DFT results

| crystal | case | theory | remark | transition-state energy relative to the gas-phase reactant [eV] |
|---|---|---|---|---|
| reaction Al(CH3CH(CH2)CH3)3* → Al(CH3CH(CH2)CH3)2* + CH3CH(CH2)CH3* on Al/Sc-terminated Al3Sc(111) precovered with 5.4 I per nm² | 2.03 nm² cell | RPBE//rev-vdW-DF2 | the saddle has no imaginary mode on a rigid slab; any barrier to entering the layer is left out | 2.31 |